Simulation summary

formula, symmetry, functional, calculated bandgap [eV], lab value
tungstia, "P6₃/m, No. 176", HSE06, 4.78, WO3 (P21/c): band gap = 2.72 eV
KGeIO6, P312, G0W0 with spin-orbit coupling, 5.71, -
potassium hexafluoroaurate(V), "R3̄, No. 148", DD-r2SCANH with spin-orbit coupling, 6.96, -
RbBrF₂, "C2/m, No. 12", HSE06, 5.03, -